formula	symmetry	method	result
Cs2NaSbCl6	R3m	G0W0 with spin-orbit coupling	theoretical band gap 5.8 eV
HfZnAs2	P3m1	r²SCAN+rVV10	volume 21 Å³/atom